Computed values

BeBH4 (space group C2/m) was studied in r2SCAN, where its elastic shear modulus equals 7 GPa and its Young's modulus (Y) equals 17 GPa.

the calcium chromium titanium oxide Ca2CrTiO6 (space group P21/c) was studied in r2SCAN+U, where its elastic shear modulus equals 110 GPa and its Young's modulus (Y) equals 277 GPa.

Within r2SCAN, the nickel germanide Ni9Ge (space group P4/mmm) is found to have an elastic shear modulus of 85 GPa and a Young's modulus (Y) of 224 GPa.

Within r2SCAN, LiCo2Ga (space group I4/mmm) is found to have an elastic shear modulus of 68 GPa and a Young's modulus (Y) of 172 GPa.

KMn4Fe2O11(OH) (space group C2/m) was studied in r2SCAN+U, where its elastic shear modulus equals 67 GPa and its Young's modulus (Y) equals 169 GPa.

Within r2SCAN, the yttrium manganese nickel arsenide YMnNi2As2 (space group P-3m1) is found to have an elastic shear modulus of 50 GPa and a Young's modulus (Y) of 131 GPa.

CoNiPd2Cu intermetallic (space group I4mm) was studied in r2SCAN, where its elastic shear modulus equals 58 GPa and its Young's modulus (Y) equals 157 GPa.

Ba2WO3N (space group Immm) was studied in r2SCAN, where its elastic shear modulus equals 65 GPa and its Young's modulus (Y) equals 167 GPa.

CaLaNi6Cu4 (space group P6/mmm) was studied in PBEsol, where its elastic shear modulus equals 63 GPa and its Young's modulus (Y) equals 164 GPa.

AlGaMnTe3Se (space group P1) was studied in r2SCAN+rVV10, where its elastic shear modulus equals 19 GPa and its Young's modulus (Y) equals 47 GPa.

Within r2SCAN+rVV10, TeSe (space group P1) is found to have an elastic shear modulus of 14 GPa and a Young's modulus (Y) of 35 GPa.

Sc2WN4 (space group Fd-3m) was studied in r2SCAN, where its elastic shear modulus equals 113 GPa and its Young's modulus (Y) equals 289 GPa.